crystal & system & theory & remark & stable charge with the Fermi level at the VBM of amorphous InGa3Zn2O8 [e] & stable charge with the Fermi level at the CBM of amorphous InGa3Zn2O8 [e] \\
\hline
O-vacancy defect near the interface of an amorphous HfO₂ film on amorphous InGa₃Zn₂O₈ & a-InGa₃Zn₂O₈ side, 4.1 Å from interface 1, local coordination 1 Ga + 2 In & HISS & one site in one model; shallow levels aren't counted; a nearby site is lower; a lower structure may be missing & 2 & 0.00 \\